{"formula": "FeB-type hafnium monoboride", "xc": "GGA-PBEsol", "300 K resistivity of 8-nm-wide square nanowires calculated with spin-orbit interaction [μΩ·cm]": 17.2}
{"formula": "RbZn2Sb2", "sg": "I4/mmm", "xc": "GGA-PBEsol", "300 K resistivity of 8-nm-wide square nanowires calculated with spin-orbit interaction [μΩ·cm]": 32.9}